the gas-phase protolysis WCl5 + CH3OH → W(CH3O)Cl4 + HCl by PBE0-D3(BJ)//ωB97X-D3(BJ) (remark: the same calculation in ωB97M-V missed its lab check on activation energies; strong spin-orbit coupling is left out) -> Δ‡H at 298 K (doublet PES, referenced to separated reactants) -13.7 kJ/mol
TaCl₅ + SiHCl₃ → Ta(SiCl₃)Cl₄ + HCl (silylation, gas phase) by ωB97M-V//ωB97X-D3(BJ) (remark: not checked against measurements) -> ΔH‡ (298 K, singlet path, vs. separated reactants) 151.5 kJ/mol